{"compound": "V2FeO6", "system": "nanosheet", "method": "BLYP", "density of states within about 0.2 eV of the Fermi energy [states/eV per atom]": 0.688, "spin polarization near EF [%]": -44.79, "highest spin moment of any atom [μ_B]": 3.044}
{"compound": "cubic antiperovskite Cu3PdN", "method": "WC", "density of states within about 0.2 eV of the Fermi energy [states/eV per atom]": 0.097}